At the HSE06 on r2SCAN+rVV10 geometries level, cubic rocksalt (B1) AlN with gallium and gadolinium substituting 16.7% and 16.7% of the cations, respectively (stress-free, one quasi-random Al32Ga8Gd8N48 cell) (remark: not checked against measurements; 4f levels left out) shows a valence-band maximum relative to that of the wurtzite phase, aligned at the anions of 0.50 eV and a CBM relative to wurtzite CBM (aligned at the anions) of -0.02 eV.

At the HSE06 on r2SCAN+rVV10 geometries level, zincblende Al0.75Sc0.25N with 2.08% of the anion sites occupied by P (stress-free, one quasi-random Al36Sc12PN47 cell) (remark: not checked against measurements) shows a valence-band maximum relative to that of the wurtzite phase, aligned at the anions of -0.03 eV and a CBM relative to wurtzite CBM (aligned at the anions) of -0.66 eV.

At the HSE06 on r2SCAN+rVV10 geometries level, cubic rocksalt (B1) AlN with boron and lanthanum substituting 4.17% and 4.17% of the cations, respectively (stress-free, one quasi-random Al44B2La2N48 cell) (remark: not checked against measurements) shows a valence-band maximum relative to that of the wurtzite phase, aligned at the anions of 0.48 eV and a CBM relative to wurtzite CBM (aligned at the anions) of 0.44 eV.

According to HSE06 on r2SCAN+rVV10 geometries, layered hexagonal (held flat) Al0.75Sc0.25N with P on 4.17% of the anion sites (stress-free, one quasi-random Al36Sc12P2N46 cell) (remark: not checked against measurements) has a valence-band maximum relative to that of the wurtzite phase, aligned at the anions of 1.16 eV and a CBM relative to wurtzite CBM (aligned at the anions) of -0.20 eV.